Simulation summary

Calculations on a single Ga adatom on bare β-Si3N4(0001) with rev-vdW-DF2 (remark: the same calculation in r2SCAN+rVV10 missed its lab check on metal adatoms; the adatom is metastable, as it's lower once it enters or rearranges the surface; the surface is metastable, as it has a lower form) yield an E_ads (vs. isolated atom, negative = bound) of -2.946 eV.
With rev-vdW-DF2 + harmonic transition-state theory, we obtain for upward diffusion of subsurface nitrogen at the Si/Ti-terminated (210) facet of TiSi (axes b < c < a, the most weakly bound atom of an adsorbed layer of 5.1 N atoms/nm² (5 per cell), with the others left on the surface, from its most stable site 2.15 to 4.3 Å deep to that up to 2.15 Å deep) (remark: not checked against measurements) a log₁₀(k/s⁻¹) at 200 °C of 1.0, a log₁₀(k/s⁻¹) at 300 °C of 3.0 and a log₁₀(k/s⁻¹) at 400 °C of 4.5.
Calculations on N migration by the interstitial mechanism in W2C in P-31m (at rest N takes a site of C and pushes that atom out, at the highest saddle for diffusion in three dimensions, N next to 6 W and 1 C, host C displaced off the lattice sites) with r2SCAN (remark: rough, from a coarse k-mesh) yield a defect relaxation volume of 7.6 Å3.
Calculations on the ligand transfer O* + BF3 → O-BF2* + F*, which hands F to a top Zn atom (originally bonded to 3 O) on clean w-ZnO(10-10) (A = 1.34 nm² per surface cell) with rev-vdW-DF2//r2SCAN+rVV10 (remark: not checked against measurements; a higher saddle may lie on the way; the saddle covers only part of the step) yield a barrier height for the reverse reaction of 0.12 eV.
Calculations on the point defect Ni_Ge in ordered GeSe0.25S0.75 in P-1, no. 2 (ordered alloy, Wyckoff position 2i, coordinated by 3 S at an average distance of 2.44 Å) with r2SCAN+rVV10 yield a Bader charge of the Ni atom in charge state 0 of 0.75 e, a Bader charge of the Ni atom in charge state -1 of 0.50 e and a Bader charge of the Ni atom in charge state -2 of 0.26 e.
Calculations on vacancy-assisted Ta migration in Ti3SiC2 in P6_3/mmc, no. 194 (begun from Ta on an Si site and an Si vacancy, lowest pair configuration with Ta relocated to an Ti site) with PBEsol on r2SCAN geometries (remark: the same calculation in r2SCAN missed its lab check; diffusion in real samples may be far faster) yield an Ea for diffusion, equilibrium cv, vs. bulk Si of 3.51 eV.
With LAK on r2SCAN geometries, we obtain for an O atom (neighbours Ga at 1.85 Å (which has 5 O), Ga at 1.90 Å (5 O), Ga at 1.94 Å (4 O); 2.62 Å from the defect) at interstitial H (charge -1; as H on metal; nearest metals Ga at 1.7 Å, Ga at 1.8 Å, Ga at 2.6 Å, Ga at 2.9 Å and Ga at 3.2 Å) in amorphous Ga2O3 (remark: such values missed their lab check; a learned potential made the glass; usually not the lowest form at this charge) a nuclear quadrupole coupling constant C_Q of ¹⁷O of 4.70 MHz and an asymmetry ηQ of the quadrupole coupling tensor of 0.64.
Calculations on an O atom (bonded to 1 Ga and 2 Zn at 1.85 to 1.95 Å) in amorphous In-Ga-Zn oxide (In:Ga:Zn = 1:3:2) (defect-free, quenched sample 8) with LAK on r2SCAN geometries (remark: such values missed their lab check; a learned potential made the glass) yield a nuclear quadrupole coupling constant C_Q of ¹⁷O of 4.11 MHz.
Calculations on HfS2 in P-3m1, no. 164 (1T, tension along [0001], other stresses relaxed) with r2SCAN+rVV10 yield a ΔV/V0 at 12.5% tensile strain of 12.2 % and a ΔV/V0 at 15% tensile strain of 14.7 %.
With PBEsol + non-self-consistent spin-orbit coupling on rescaled r2SCAN geometries, we obtain for a free-standing 0.67 nm thick (100) film of NbP in I41md (4 atomic layers, with 2.6 Cl atoms/nm² adsorbed in an ordered layer on the top face, 300 K, current along [001]) (remark: not checked against measurements) a width-normalised ballistic conductance for a chemical potential shift of -0.2 eV of 1.00 G₀/nm, a width-normalised ballistic conductance for a chemical potential shift of -0.1 eV of 1.68 G₀/nm, a width-normalised ballistic conductance for a chemical potential shift of +0.1 eV of 1.93 G₀/nm and a width-normalised ballistic conductance for a chemical potential shift of +0.2 eV of 1.69 G₀/nm.
With HSE06, we obtain for Mn on Ga's site next to P on N's site in wurtzite GaN in P63mc (charge 0, spin 2, about C3v symmetry, nucleus: Ga with 4 N at 1.92 to 1.96 Å, 3.25 Å from the atom with the most spin, mean of 6 alike) an e²qQ/h for ⁶⁹Ga of -7.59 MHz, an asymmetry of the EFG tensor of 0.72, an integrated spin magnetization in the atom's Voronoi volume of 0.010 electrons, a Ns↑ − Ns↓ in the atom's PAW sphere of 0.003 electrons, an atomic p spin population ρp (PAW sphere) of 0.005 electrons and a d-projected spin magnetization within the atom's PAW sphere of 0.003 electrons.
Calculations on a shorted thin-film capacitor of wurtzite-structured Al0.67Sc0.33N(0001) with Si-terminated CoSi2(111) as top and bottom electrodes (8 cation planes thick, ordered alloy with zigzag chains of the rarer cation, fluorite-type CoSi2 strained to fit the film, abrupt single-domain model, polarized from bottom to top, with one N vacancy in the outermost layer at the bottom interface, one per 83 Å², neutral cell) with r2SCAN+rVV10 (remark: not checked against measurements; an electrode reconstructed) yield an uncorrected E_form per vacancy with μ set by N2 at 0 K of 2.90 eV, a Bader electron transfer from the defect to the bottom electrode atoms of 0.49 and an electrons transferred from defect to top-electrode atoms (Bader) of -0.10.